| Formula | Space group | Case | Theory | Remark | Result | experiment |
|---|---|---|---|---|---|---|
| In3AlSb3As | #25 | - | HSE | - | V/N 31.7 Å^3/atom | - |
| InAlWO6 | #163 | - | r2SCAN+D3(BJ) | without LO-TO splitting | highest-frequency Γ mode without LO–TO splitting 833 cm^-1 | - |
| Be2CuAlTe4 | #121 | - | GGA-PBEsol | - | hole effective mass (harmonic mean over directions) 0.286 m0; isotropic shear modulus μ (Hill approximation) 31.73 GPa; Hill-averaged Young's modulus 80.69 GPa; elastic stiffness c11 86.87 GPa; elastic stiffness c12 43.30 GPa | - |
| CsHS | #107 | - | SCAN | - | V/N 33.3 Å^3/atom | - |
| L21 TaCo2Al | - | -0.75% uniaxial strain parallel to [110] | mBEEF | - | V/N 12.7 Å^3/atom | - |
| Ca2AuP | #225 | - | PET-OMat-S (machine-learned potential) | - | ΔHf -0.93 eV atom⁻¹ | - |
| Rh5Cu | P4/mmm | - | r²SCAN | - | cell length a 2.689 angstrom; c-axis lattice parameter 11.12 angstrom; ρ_calc 11.94 g/cc; average distance from each atom to its closest neighbor 2.642 angstrom; d_min(Cu–first shell) 2.616 angstrom; longest Cu bond length in the first coordination shell 2.689 angstrom | - |
| CdZnTe2 | Pmm2 | - | HSE | - | V/N 32.1 Å^3/atom | - |
| Mn2RhB2 | Cmmm | +4.5% shear strain between [010] and [001] | vdW-DF-cx | - | electronic DOS in a window of about ±0.2 eV centered on the Fermi energy 0.694 states/eV per atom; spin polarization near the Fermi level -11.23 %; maximum atom-resolved spin moment 2.543 μ_B | - |
| LiInSSe | #24 | -1.5% uniaxial strain parallel to [100] | GGA-PBEsol | - | total (electronic + ionic) dielectric constant 8.7 | - |
| TiMoN2 | #141 | lattice parameters set to TiNbN2 values | HSEsol | - | computed E_gap 0.00 eV | - |
| AuSbAs | P3m1 | - | GGA-PBEsol | without LO-TO splitting | highest-frequency Γ mode without LO–TO splitting 141 cm^-1 | - |
| ScInZr2B4 | Cmmm | - | GGA-PBEsol | - | V/N 14.3 Å^3/atom | - |
| Mn | R-3m | at 15 GPa | r²SCAN | without LO-TO splitting | highest-frequency Γ mode without LO–TO splitting 317 cm^-1 | - |
| InAl3P4 | #156 | - | DFT-LDA | - | ΔHf -0.51 eV atom⁻¹ | - |
| TaWSi2C4 | #156 | - | HSE | without LO-TO splitting | highest-frequency Γ mode without LO–TO splitting 843 cm^-1 | - |
| Zr2Ti2PbGa | I4mm | - | vdW-DF-C09 | - | electronic DOS in a window of about ±0.2 eV centered on the Fermi energy 1.151 states/eV per atom; spin polarization near the Fermi level -4.27 %; maximum atom-resolved spin moment 0.516 μ_B | - |
| NbW4Mo | #12 | under 6 GPa | HSE | without LO-TO splitting | highest-frequency Γ mode without LO–TO splitting 289 cm^-1 | - |
| ZrS2 | #166 | under 1 GPa | r2SCAN+D3(BJ) | - | computed E_gap 0.92 eV | ZrS2 (P-3m1) at ambient pressure: band gap 1.82 eV |
| TaWSe3S | #6 | (001) plane strained biaxially by +1.5% | r2SCAN+D3(BJ) | - | V/N 21.0 Å^3/atom | - |
| CoNiZnGa | #119 | - | HSE12s | - | electronic DOS in a window of about ±0.2 eV centered on the Fermi energy 0.347 states/eV per atom; average Fermi velocity 4.230 10⁵ m/s | - |
| BaFCl | P-6m2 | - | PET-OMAD-S (machine-learned potential) | - | mean phonon thermal conductivity κph at a temperature of 300 K 1.958 W/(m·K); κL (⊥ c, 300 K) 2.253 W/(m·K); phonon thermal conductivity along the c-axis at 300 K 1.366 W/(m·K); average lattice thermal conductivity of the isotopically pure crystal at 300 K 1.964 W/(m·K) | - |
| MnAgZnIn | #99 | - | HSE | doubtful: it relaxed to a cell whose proportions differ from the given one's by over 8% | frequency of the lowest Γ-point optical mode (negative values denote imaginary frequencies) 69.75 cm^-1 | - |
| SrCdO2 | Pnma | - | r²SCAN | - | computed smallest direct gap 1.273 eV | - |
| SnGeO4 | Cmmm | +3% biaxial strain in the (001) plane | GGA-PBEsol | - | strain energy Es 17.75 meV per atom; direction-averaged in-plane stress σip (positive for tension) 8.472 GPa | - |
| LaNiAl4Ge2 | #166 | (0001) plane strained biaxially by +2% | GGA-PBEsol | - | frequency of the lowest Γ-point optical mode (negative values denote imaginary frequencies) 72.03 cm^-1 | - |
| ZnTi2Mo | #123 | - | r²SCAN | - | phonon-limited in-plane resistivity ρab at 300 K 30.39 micro-ohm cm; phonon-limited resistivity along the c axis at 300 K 39.08 micro-ohm cm; electron-phonon mass enhancement parameter λ 0.607; electron mean free path (EMFP) at 300 K 3.195 nm | - |
| Au2SiSb | #160 | lattice parameters set to Au2GaSb values | r²SCAN | - | (ρλ)_ab 9.765 10⁻¹⁶ Ω m²; ρ0λ along c 8.956 10⁻¹⁶ Ω m² | - |
| Ti4SnGeAs2Te4 | #121 | under 6 GPa | DFT-LDA | - | V/N 18.5 Å^3/atom | - |
| ZnY4Se7 | #8 | - | revPBE0 | - | computed E_gap 2.08 eV | - |
| hcp Hf | #194 | (10-10) plane strained biaxially by -0.5% | GGA-PBEsol | - | frequency of the lowest Γ-point optical mode (negative values denote imaginary frequencies) 79.21 cm^-1; electron-phonon mass enhancement parameter λ 0.416; electron mean free path (EMFP) at 300 K 5.027 nm | unstrained Hf (P63/mmc): electron–phonon coupling constant 0.34 (empirical, from tunnelling, Tc and specific heat) |
| CsCl2 | I4/mmm | -1.5% uniaxial strain along [100] | optB88-vdW | - | V/N 37.1 Å^3/atom | - |